Simulation summary

Within rVV10, a two-dimensional (2D) nanosheet of HfNbSn2S8 [Pm] (2L) is found to have a cleavage energy of 0.39 J/m2. Within r2SCAN+D3(BJ), a two-dimensional (2D) nanosheet of AsSeCl [C2/m] (2L) is found to have a cleavage energy of 0.28 J/m2.